According to the Bethe-Salpeter equation (on r²SCAN's bands), SrGa2GeSiO8 (No. 14) has a lowest singlet exciton binding energy from the Bethe–Salpeter equation of 0.856 eV, a first bright exciton energy above S1 of 44 meV, an energy of the first non-dark singlet exciton relative to the lowest singlet of 44 meV, a total oscillator strength density of the lowest-lying bright exciton of 0.16 per nm³, a first bright exciton's oscillator strength in its most strongly absorbed polarisation of 0.5 per nm³ and a ΔEST of 189.7 meV.
According to the Bethe-Salpeter equation (on r²SCAN's bands), C2NF3 (No. 160) (gap: G0W0) has a lowest singlet exciton binding energy from the Bethe–Salpeter equation of 5.936 eV, a first bright exciton energy above S1 of 1446 meV, an energy of the first non-dark singlet exciton relative to the lowest singlet of 1446 meV, a total oscillator strength density of the lowest-lying bright exciton of 0.80 per nm³, a first bright exciton's oscillator strength in its most strongly absorbed polarisation of 1.2 per nm³ and a ΔEST of 1522.7 meV.
According to the Bethe-Salpeter equation (on r²SCAN's bands), Lu2MgSnO6 (No. 14) has a lowest singlet exciton binding energy from the Bethe–Salpeter equation of 0.341 eV, a first bright exciton energy above S1 of 0.000 meV, an energy of the first non-dark singlet exciton relative to the lowest singlet of 0.000 meV, a total oscillator strength density of the lowest-lying bright exciton of 0.65 per nm³ and a first bright exciton's oscillator strength in its most strongly absorbed polarisation of 1.9 per nm³.
At the the Bethe-Salpeter equation (on r²SCAN's bands) level, SrHf(BO3)2 (R3) shows a lowest singlet exciton binding energy from the Bethe–Salpeter equation of 1.372 eV, a first bright exciton energy above S1 of 0.000 meV, an energy of the first non-dark singlet exciton relative to the lowest singlet of 0.000 meV and a ΔEST of 220.9 meV.